Computed values

At the DFT (PBEsol) level, a neutral vacancy on the magnesium sublattice in MgPt<sub>5</sub>Ga (space group P4/mmm) (28-atom cell, from the pure elements) shows a defect formation enthalpy ΔH<sub>f</sub> of 3.64 eV.

At the DFT-LDA level, a neutral native sulfur interstitial in Cs<sub>2</sub>CdS<sub>2</sub> (space group Ibam) (50-atom cell, from the pure elements) (remark: doubtful: it includes the strain energy of another functional's geometry) shows a defect formation enthalpy ΔH<sub>f</sub> of -0.22 eV.

According to r2SCAN meta-GGA, a neutral native aluminum interstitial in ZrIn<sub>2</sub>Al (space group I4/mmm) (36-atom cell, from the pure elements) (remark: doubtful) has a defect formation enthalpy ΔH<sub>f</sub> of 1.80 eV.

According to DFT-LDA, a neutral vacancy on the iodine sublattice (site 1 of 2) in AgI (space group P6<sub>3</sub>mc) (32-atom cell, I-rich) (remark: doubtful: it includes the strain energy of another functional's geometry) has a defect formation enthalpy ΔH<sub>f</sub> of 3.42 eV.

According to HSE06 hybrid DFT, a neutral scandium-on-yttrium antisite defect (site 1 of 2) in Y<sub>3</sub>Sc<sub>2</sub>InN<sub>6</sub> (space group P-3m1) (36-atom cell, from the pure elements) (remark: doubtful: it includes the strain energy of another functional's geometry) has a defect formation enthalpy ΔH<sub>f</sub> of -0.31 eV.

At the HSE06 hybrid DFT level, a neutral native rubidium interstitial in Rb<sub>2</sub>CdPb (space group Cmcm) (32-atom cell, from the pure elements) (remark: doubtful: it includes the strain energy of another functional's geometry) shows a defect formation enthalpy ΔH<sub>f</sub> of 1.22 eV.

At the MACE-MPA-0 (machine-learned potential) level, a neutral native titanium interstitial in Ti<sub>4</sub>P<sub>3</sub> (space group I-43d) (28-atom cell, P-rich) shows a defect formation enthalpy ΔH<sub>f</sub> of 6.37 eV.

According to PET-MAD-S 1.6 (machine-learned potential), a neutral Ir-on-Sn antisite in BaIr2GaSn (space group P4/nmm) (30-atom cell, from the pure elements) has a defect formation enthalpy ΔH<sub>f</sub> of 1.35 eV.

According to r2SCAN+rVV10, a neutral In vacancy (site 4 of 5) in In5Ga3As8 (space group Pm) (32-atom cell, from the pure elements) (remark: doubtful) has a defect formation enthalpy ΔH<sub>f</sub> of 3.64 eV.

According to MACE-MPA-0 (machine-learned potential), a neutral silicon-on-tin antisite defect (site 1 of 2) in Sn<sub>3</sub>Si<sub>5</sub> (space group P-4m2) (32-atom cell, Sn-rich) has a defect formation enthalpy ΔH<sub>f</sub> of -0.35 eV.

According to r2SCAN meta-GGA, a neutral rhodium-on-cobalt antisite defect in RhCo<sub>3</sub>Sb<sub>12</sub> (space group R-3) (32-atom cell, from the pure elements) has a defect formation enthalpy ΔH<sub>f</sub> of -1.10 eV.

According to r2SCAN meta-GGA, a neutral vacancy on the copper sublattice (site 3 of 3) in Ni<sub>4</sub>Cu<sub>3</sub>Al (space group Pmm2) (32-atom cell, from the pure elements) has a defect formation enthalpy ΔH<sub>f</sub> of 1.41 eV.